DFT-r2SCAN predicts that Pd2CuGe (Cmcm) has a B$_{0}$ of 161 GPa.
DFT-r2SCAN gives IrNi$_{4}$Y$_{2}$Ge$_{3}$ (P-4m2, no. 115) a B$_{0}$ of 147 GPa.
DFT-r2SCAN gives TlLiF$_{4}$ (I4$_{1}$/a, no. 88) a B$_{0}$ of 87 GPa.
r²SCAN+rVV10 gives C$_{8}$H$_{7}$NO$_{6}$ (P2$_{1}$/m, no. 11) a B$_{0}$ of 25 GPa.